Within r2SCAN, CaAl2HfO6 (P21/m, no. 11) is found to have a magnetic moment of 0.00 μ_B/atom. ZrNb3Fe6Ga2(10-10) surface (P3m1, no. 156) was studied in r2SCAN, where its surface formation energy equals 2.40 J/m^2. Within r²SCAN+rVV10, CdAl3Sb5 (P-4, no. 81) is found to have a cell volume per atom of 31.9 A^3/atom. Within the learned potential PET-OMATPES, at its own relaxed structure and not DFT's, NiZrN2 (Cmcm, no. 63) is found to have an equilibrium volume predicted by a machine-learned interatomic potential of 10.89 A^3/atom, a formation energy from a machine learning potential at its own optimized geometries of -0.940 eV/atom and a MLIP energy above competing phases (MLIP-relaxed structures) of 122 meV atom⁻¹. Within r²SCAN+U, Co3F10 (P21) is found to have a mass per unit volume of 3.83 g cm⁻³ and a decomposition energy (negative if stable) of 24 meV atom⁻¹. Ba4Be4Si19(4 1 1) surface (I-43m, no. 217) was studied in r2SCAN (remark: may be polar), where its surface formation energy equals 1.22 J/m^2. MnFe3In4O12 (P21/m, no. 11) was studied in r²SCAN+U+rVV10, where its bulk elastic modulus equals 190 GPa. Within PBEsol+DMFT at 600 K with a fixed double counting, ScHfTi2CoPd11 (Amm2) (double counting: fixed, bands: pbesol, kelvin: 600) is found to have a magnetic-ion contribution to the states at the poorer edge of the DMFT gap (0 if there is no gap or a wide band sets it) of 0.00 %. Ni2GaAlS5 (R3m, no. 160) was studied in r²SCAN+rVV10, where its magnetic moment equals 0.00 μ_B/atom. K3LiGe2Si2(0 1 1) surface (Pnma, no. 62) was studied in r2SCAN, where its surface formation energy equals 0.37 J/m^2. SrTiC (P21/m) was studied in r2SCAN, where its ΔE_f equals -0.57 eV/atom. Ni6Ir (C2/m, no. 12) was studied in r2SCAN, where its cell volume per atom equals 11.2 A^3/atom. Mn2Si3O8 (P-4, no. 81) was studied in r2SCAN, where its maximum on-site magnetic moment equals 3.96 μ_B, its net magnetization equals 0.00 T and its energy gain of the FM state over the most stable alternative spin configuration equals -217 meV per magnetic atom. BiMn3O6 (P-1, no. 2) was studied in r2SCAN, where its mass per unit volume equals 6.71 g cm⁻³, its decomposition energy (negative if stable) equals 61 meV atom⁻¹ and its cohesive energy (E_coh) equals 4.75 eV/atom. Within HSE06, Ba2AlAtO6 (Fm-3m, no. 225) is found to have a theoretical energy gap of 3.63 eV. Within r²SCAN+DMFT at 600 K with a fixed double counting, Co12Rh3Pt (Imm2, no. 44) (double counting: fixed, kelvin: 600) is found to have a magnetic-ion contribution to the states at the poorer edge of the DMFT gap (0 if there is no gap or a wide band sets it) of 0.00 %.